Calculations on the (011) surface of YNiC2 (Amm2) (ending in Y over C and, on the other side, ending in Ni over C) with r2SCAN yield a mean surface energy γ of 2.07 J/m^2 and an average of the principal surface stresses (mean of both faces, tension positive) of 1.2 N/m.
Calculations on the (0001) surface of Ba3NiIr2O9 (P63/mmc) (ending in Ni over BaO3 and, on the other side, ending in BaO3 over Ir) with r2SCAN yield a mean surface energy γ of 0.85 J/m^2 and an average of the principal surface stresses (mean of both faces, tension positive) of -0.8 N/m.
Calculations on the (110) surface of vasilite (Pd16S7) (terminated by half a layer of Pd over S and, on the other side, terminated by half a layer of Pd over Pd) with r2SCAN yield a mean surface energy γ of 1.07 J/m^2 and an average of the principal surface stresses (mean of both faces, tension positive) of 1.2 N/m.
Calculations on the Ba3 O9 Sc2 Ta1(10-10) surface (P-3m1) (terminated by BaScO over 2 O and BaTaO and, on the other side, terminated by 2 O over BaScO, 2 O and BaTaO) with r2SCAN yield a mean surface energy γ of 1.19 J/m^2 and an average of the principal surface stresses (mean of both faces, tension positive) of 0.4 N/m.
With r2SCAN, we obtain for the Cd1 Cu2 S3 Se1 Sn1(010) surface (Cm) (terminated by CuS over CuS and, on the other side, terminated by CdSnSeS over CuS) a mean surface energy γ of 0.50 J/m^2 and an average of the principal surface stresses (mean of both faces, tension positive) of 0.5 N/m.
Calculations on the Er1 Rh2 Si2(101) surface (I4/mmm) (terminated by Rh over Si and, on the other side, terminated by Er over Rh) with r2SCAN yield a mean surface energy γ of 2.12 J/m^2 and an average of the principal surface stresses (mean of both faces, tension positive) of 0.9 N/m.
With r2SCAN, we obtain for the (01-12) surface of V3Cr3Ga2 (R32) (ending in VCr over 2 Ga and, on the other side, ending in VCr over VCr and 2 Ga) a mean surface energy γ of 2.23 J/m^2 and an average of the principal surface stresses (mean of both faces, tension positive) of 0.4 N/m.
Calculations on the Sc5 Zn4 Zr1(001) surface (P4/mmm) (terminated by Zr over Sc and, on the other side, terminated by Sc over Zn, Sc and Zn) with r2SCAN yield a mean surface energy γ of 1.53 J/m^2 and an average of the principal surface stresses (mean of both faces, tension positive) of 1.2 N/m.
With r2SCAN, we obtain for the Ag1 Ho1 Pb1(10-12) surface (P63mc) (terminated by half a layer of Ag over Pb) a mean surface energy γ of 1.04 J/m^2 and an average of the principal surface stresses (mean of both faces, tension positive) of 0.9 N/m.
With r2SCAN, we obtain for the As1 O8 Sc2 V1(110) surface (I-4m2) (terminated by 2 O over ScAs and, on the other side, terminated by 2 O over ScV) a mean surface energy γ of 0.92 J/m^2, an occupied surface-state energy referenced to the valence band top of 0.24 eV and an average of the principal surface stresses (mean of both faces, tension positive) of 2.4 N/m.
Calculations on the ordered ZnGeAs0.5P1.5(11-1) surface (C2) (terminated by ZnGeP2 over ZnGeAsP and, on the other side, terminated by ZnGeAsP over ZnGeP2) with r2SCAN yield a mean surface energy γ of 0.85 J/m^2, a surface LUMO depth below the bulk conduction band minimum of 0.76 eV and an average of the principal surface stresses (mean of both faces, tension positive) of 0.7 N/m.
With r2SCAN, we obtain for the (110) surface of RhAs3 (Im-3) (ending in As over 2 As and, on the other side, ending in 2 As over Rh2As2) a mean surface energy γ of 1.26 J/m^2 and an average of the principal surface stresses (mean of both faces, tension positive) of -0.1 N/m.
With r2SCAN, we obtain for the Mn1 Pd1 Sb4(001) surface (P2/m) (terminated by Sb over Mn and, on the other side, terminated by Sb over Pd) a mean surface energy γ of 0.74 J/m^2 and an average of the principal surface stresses (mean of both faces, tension positive) of 0.6 N/m.
Calculations on the (100) surface of Hf3ZrBN3 (Pm-3m) (ending in HfZrN2 over Hf2BN and, on the other side, ending in Hf2BN over HfZrN2) with r2SCAN yield a mean surface energy γ of 1.68 J/m^2 and an average of the principal surface stresses (mean of both faces, tension positive) of 3.5 N/m.
With r2SCAN, we obtain for the NiAs-type PtBi(0001) surface (terminated by Bi over Pt and, on the other side, terminated by Pt over Bi) a mean surface energy γ of 1.12 J/m^2 and an average of the principal surface stresses (mean of both faces, tension positive) of 1.8 N/m.
With r2SCAN, we obtain for the La2 Mg1 Pd2(100) surface (P4/mbm) (terminated by Mg over Pd and, on the other side, terminated by Pd over La) a mean surface energy γ of 0.97 J/m^2 and an average of the principal surface stresses (mean of both faces, tension positive) of 0.5 N/m.